DFT results

Formula; System; Theory; Remark; ΔE_B(Zn 1s, initial state) with respect to the pristine-film Zn average [eV]; Initial-state Zn 1s core-level binding energy shift relative to the same atom in the defect-free structure [eV]
non-crystalline In-Zn oxide of metal composition In:Zn = 1:2; "Zn atom (with a share of the trapped electrons; neighbours O at 1.89, 2.05 and 2.07 Å; nearest metal In at 2.46 Å; 3.06 Å from the defect) at an O vacancy holding one H (charge -1; as H on metal; the missing O was bonded to 3 Zn; nearest metals Zn at 1.7 Å, Zn at 1.7 Å, Zn at 2.8 Å, Zn at 3.1 Å and In at 3.1 Å)"; DFT (r2SCAN); "not checked against measurements; a learned potential made the glass; it may ionize in a larger cell; metals trap two of the electrons, and in HSE06 such forms are almost never as stable as charge +1; includes a lasting rearrangement of the glass; without the cell's charged background, about 0.2 eV higher per unit of positive charge; with the core hole its sign may differ"; 0.34; 0.53